rev-vdW-DF2 predicts that VAu2 (Cmcm) has an E_f of -0.04 eV per atom.